orthorhombic Pb3ZrTi2O9 [No. 35], +2.4% uniaxial strain along [010]
functional: DFT-PBE
volume: 14.1 Å³/atom